First-principles data

AgAsO2 (P21/m) by r2SCAN (remark: doubtful: it relaxed to a cell whose proportions differ from the given one's by over 8%) => static dielectric constant 15.5
Cd2Mg3ZnO6 (P1) by PBEsol (remark: doubtful) => static dielectric constant 8.3
SrSeO4 (I4_1/a), -2.25% (001) biaxial strain, out-of-plane dimension fixed by PBEsol => static dielectric constant 9.7
Zn2Zr3O8 (C2/m) by PBEsol => static dielectric constant 26.4
BeCd4S5 (I-4), at 2 GPa by PBEsol => static dielectric constant 9.4
Mg4InGaAs2N8 (Pm) by PBEsol => static dielectric constant 9.7
SnCd4Se5 (I-4), (001) in-plane biaxial strain of +1% by r2SCAN => static dielectric constant 12.1
ordered MgS0.4Te0.6 (I-4m2), shear strain of +1.8% between the [110] and [001] directions by PBEsol => static dielectric constant 8.0
SrBO3 (P1), cell parameters taken from BaBO3 by PBEsol => static dielectric constant 10.2
Zn2SnSiN4 (I-4), (001) in-plane biaxial strain of -1% by r2SCAN => static dielectric constant 10.4
AcZn2VN4 (I-42m), +2% uniaxial strain parallel to [001] by r2SCAN => static dielectric constant 21.5
K3AlP2 (Ibam), +2.4% (001) biaxial strain, out-of-plane dimension fixed by r2SCAN (remark: doubtful) => static dielectric constant 10.8
SrBi2SnO6 (R3), at 4 GPa by r2SCAN+D3(BJ) => static dielectric constant 35.1
Ba4SbCl5 (Immm) by PBEsol (remark: doubtful) => static dielectric constant 9.8
rhombohedral BiAlO3 (R3c), (11-20) in-plane biaxial strain of +2.4% by PBEsol (remark: doubtful: two programs disagree under PBEsol) => static dielectric constant 45.4; vs experiment: unstrained BiAlO3 (rhombohedral, R3c): static permittivity 94.2 (ceramic, 298 K)
KNa5O2S (Cm) by r2SCAN => static dielectric constant 6.9